DFT results

We ran DFT-r2SCAN on Nb4FeCo (I422) and found that its density of electronic states at εF is 0.84 per eV per atom.
We ran r2SCAN+U on CuZn2IrO6 (P2_1/c) and found that its density of electronic states at εF is 0.057 per eV per atom.
When Ta2AlC (R3m) is calculated with DFT-r2SCAN, the density of electronic states at εF is 0.31 per eV per atom.
When Pd4Au3Ga (I4/mmm) is calculated with DFT-r2SCAN, the density of electronic states at εF is 0.16 per eV per atom.